formula  space group  system  method  electron effective mass [m_0]
ordered MgBr0.5I1.5  Pm, monoclinic  sheet, 1L  TASK  0.42